HfPtZn2 (Cmcm), (010) surface
functional: RPBE
remark: on (010), nearest to Zn
activation barrier Ea for dissociating gaseous H2 on the surface, calculated with the RPBE functional: 0.49 eV
H2 dissociation TS energy (RPBE): 0.49 eV

Ti2NbC3(010) slab (Pnma)
functional: RPBE
remark: on (010), next to C and Nb
activation barrier Ea for dissociating gaseous H2 on the surface, calculated with the RPBE functional: 0.79 eV
H2 dissociation TS energy (RPBE): 0.79 eV
E_ads(dissociated H2, adjacent fragments, RPBE): 0.64 eV